First-principles data

RPBE//rev-vdW-DF2 predicts that the reaction CH3C(C)C(CH)CH3* + O* → CH3C(C)C(C)CH3* + OH* on Ru(0001) has an activation barrier from the separately adsorbed reactants of 1.49 eV.